r²SCAN gives Sr2Pt3 [Cmce] an energy of formation of -0.94 eV/atom.
r²SCAN predicts that rhombohedral BaCs2O6P2 [R-3m] has an energy of formation of -2.62 eV/atom.
r²SCAN predicts that Ho3GaS6 [Cmc21] has an energy of formation of -2.02 eV/atom.
HSE06 predicts that tetragonal YNbO4 [I41/a] (no spin) has an energy of formation of -3.29 eV/atom.
r2SCAN+U predicts that LiTaO2 [P63/mmc] has an energy of formation of -2.66 eV/atom.
r²SCAN predicts that U3Ni2Si7 [Pm] has an energy of formation of -0.51 eV/atom.
r²SCAN gives cubic Al2Hf [Fd-3m] an energy of formation of -0.51 eV/atom.
r²SCAN predicts that B20 PtAl [P213] has an energy of formation of -1.11 eV/atom. Measurements on it find a formation enthalpy of -47.95 kcal/mol (298 K).
r²SCAN gives tetragonal Ag2GeSe4Sr [I-4] an energy of formation of -0.68 eV/atom.
r2SCANh predicts that BaTbAgTe3 [Cmcm] has an energy of formation of -1.55 eV/atom.
r²SCAN gives tetragonal CaCl4Rb2 [I4/mmm] an energy of formation of -2.47 eV/atom.
r²SCAN predicts that monoclinic Dy3GdNi4 [Pm] has an energy of formation of -0.40 eV/atom.
HSEsol predicts that orthorhombic Ag5O4Si [Pnnm] has an energy of formation of -0.91 eV/atom.
r²SCAN gives tetragonal B2Mg2Rh5Zn [P4/mbm] an energy of formation of -0.63 eV/atom.
HSEsol predicts that tetragonal Cd2Hg2MgTe5 [I-4m2] has an energy of formation of -0.52 eV/atom.
r2SCANh predicts that monoclinic Cu24P7S16SbSe16 [Cm] has an energy of formation of -0.31 eV/atom.
r²SCAN predicts that HgZnS2 [R3m] has an energy of formation of -0.56 eV/atom.
r²SCAN gives monoclinic NbO16Zn15 [Cm] an energy of formation of -1.60 eV/atom.
r²SCAN predicts that monoclinic C2TaY2 [C2/c] has an energy of formation of -0.56 eV/atom.
r²SCAN gives rhombohedral C7Nb4U4 [R3m] (no spin) an energy of formation of -0.43 eV/atom.
r²SCAN predicts that rhombohedral As3SSc4 [R-3m] has an energy of formation of -1.74 eV/atom.
optB86b-vdW predicts that trigonal Au2PdTe6 [P-31m] has an energy of formation of -0.16 eV/atom.
r²SCAN predicts that VCo [Cmmm] (no spin) has an energy of formation of -0.01 eV/atom.
r²SCAN predicts that orthorhombic Pt4Si4Tb3 [Immm] has an energy of formation of -1.18 eV/atom.
r²SCAN gives monoclinic C4Nb5Ti [C2/m] an energy of formation of -0.71 eV/atom.
r²SCAN predicts that orthorhombic ClNZn2 [Pna2_1] has an energy of formation of -0.65 eV/atom.
r2SCAN+rVV10 predicts that Sn5S6 [C2/m] has an energy of formation of -0.43 eV/atom.
r²SCAN predicts that orthorhombic InScTe3 [Cmc2_1] has an energy of formation of -0.93 eV/atom.
r2SCAN+rVV10 gives orthorhombic Sb3SeY4 [Cmmm] an energy of formation of -1.58 eV/atom.
r²SCAN predicts that orthorhombic gadolinium hydride oxide (GdHO) [Pnma] has an energy of formation of -2.40 eV/atom.
r²SCAN gives monoclinic PtTe4Th4 [C2/m] an energy of formation of -1.38 eV/atom.
HSEsol gives rhombohedral CdIn8Te16Y7 [R-3m] an energy of formation of -1.02 eV/atom.